Computed values

compound  space group  system  theory  result
cubic ZnS  -  In$_\text{Zn}$ center  r2SCAN meta-GGA  Bader charge of the In atom in charge state +1 1.37 e
luzonite Ga$_{0.75}$Al$_{0.25}$As  P-43m, No. 215  In$_\text{Al}$ center, alloy with an ordered atomic arrangement  r2SCAN meta-GGA  Bader charge of the In atom in charge state 0 0.82 e